Calculated properties

According to r2SCAN+rVV10, one S atom on free-standing graphene with a divacancy whose 4 rim atoms are replaced by N (remark: barely checked against measurements) has a binding energy (at its deepest site, against the free atom, positive if bound) of 1.96 eV and an energy relative to an adatom on the pristine sheet (at its deepest site) of -1.39 eV.

At the r²SCAN level, the C-N interstitial pair in hexagonal elemental ruthenium (Ru) [P63/mmc, #194] (3.53 Å pair in a 96-site cell, first shells of 6 Ru for C and 6 Ru for N, 1 host atom common to both) (remark: not checked against measurements) shows a binding energy (positive if they attract) of -0.100 eV.

At the r²SCAN level, the complex formed by two interstitial hydrogen atoms in cubic molybdenum (Mo) [Im-3m, #229] (108-site supercell, H–H distance 3.14 Å, no shared host neighbors, each H coordinated by 4 Mo) (remark: not checked against measurements) shows a binding energy (positive if they attract) of 0.022 eV.

According to r²SCAN, the F-O complex (off-center substitutional F at the Ru site, interstitial O) in cubic ruthenium monoaluminide (RuAl) [Pm-3m, #221] (CsCl type structure, 108-site supercell, 2.60 Å apart, sharing no host neighbours, F beside 2 Al, O beside 2 Al) (remark: not checked against measurements; may include binding to the vacancy beside F) has a binding energy (positive if they attract) of 1.216 eV.

At the r²SCAN level, the substitutional Mn-S pair (both on Cu sites) in cubic copper (Cu) [Fm-3m, #225] (cell with 108 lattice sites, actual separation 2.50 Å, nominal site separation 2.53 Å, 4 mutual host neighbours) (remark: this method missed its lab check on indium's pairs in Cu and Ag) shows a binding energy (positive if they attract) of 0.107 eV.

According to RPBE on rescaled r2SCAN geometries, the Ru_Co-O_i pair in cubic cobalt metal (Co) [Fm-3m, #225] (2.03 Å pair in a 108-site cell, 4 host atoms common to both first shells, O–Co coordination number 5) (remark: not checked against measurements) has a binding energy (positive if they attract) of -0.195 eV.

According to RPBE-D3(0) on r2SCAN+rVV10 geometries, one Se atom on free-standing graphene with a single C vacancy whose 3 rim atoms are replaced by N (remark: barely checked against measurements) has a binding energy (at its deepest site, against the free atom, positive if bound) of 1.49 eV.

According to rev-vdW-DF2 on r2SCAN+rVV10 geometries, isolated Cd atom on a suspended pristine 1T-HfS2 monolayer (remark: the same calculation in r2SCAN+rVV10 missed its lab check) has a binding energy (at its deepest site, against the free atom, positive if bound) of 0.17 eV.